Simulation summary

Formula  Space group  Case  Method  Remark  Result
SnCa$_{2}$Te$_{3}$  P$\bar{3}$m1, No. 164  (11$\bar{2}$0) surface plane, 8.9 Å slab  DFT-r2SCAN  -  calculated E$_{gap}$ 1.57 eV
GaZr$_{2}$Se$_{3}$S  C2/m, No. 12  -  DFT-PBEsol  -  mean separation ⟨d⟩ between selenium and its 4 closest neighbors 2.746 Å; mean separation ⟨d⟩ between sulfur and its 4 closest neighbors 2.695 Å
Hf2FeIn  P4/mmm  -  DFT-r2SCAN  -  DOS within ~0.4 eV of E$_{F}$ 0.731 states/eV per atom
TlKCl$_{4}$  I4$_{1}$/a, No. 88  -  PET-OMAD-S (machine-learned potential)  -  enthalpy of formation -1.17 eV/atom
Li$_{2}$H$_{6}$PtO$_{6}$  P$\bar{3}$, No. 147  two-dimensional structure, 1L  HSE06+D3  -  E$_{vac}$ − E$_{VBM}$ 5.92 eV
BaMo3Te3  P63/m  -  DFT-PBEsol  -  enthalpy of formation -0.62 eV/atom
Sn$_{2}$V  P6$_{2}$22, No. 180  (0001) surface plane, 4.9 Å slab  HSE12  -  magnetic moment 1.20 μB/atom
Pt$_{2}$La$_{2}$Ca  P4/mbm, No. 127  (101) surface plane, 14.4 Å slab  MACE-MPA-0 (machine-learned potential)  -  surface energy per unit area 0.84 J m⁻²
TaMo2C  P63/mmc  (11-20) surface, 4.5 Å film  DFT-PBEsol  -  calculated E$_{gap}$ 0.00 eV
Ti3VAl2C2  P-3m1  P substituting for C (site 3 of 3), 25% P  rev-vdW-DF2  -  DOS within ~0.4 eV of E$_{F}$ 0.527 states/eV per atom
VNb$_{8}$  I4/mmm, No. 139  W$_{\mathrm{Nb}}$ (14-fold site), x_W = 4.17%  DFT-HSE06  -  DOS within ~0.4 eV of E$_{F}$ 1.123 states/eV per atom
ZnCuHf  P$\bar{6}$m2, No. 187  (11$\bar{2}$0) surface plane, 8.6 Å slab  DFT-HSE06  doubtful: it includes the strain energy of another functional's geometry  surface energy per unit area 1.80 J m⁻²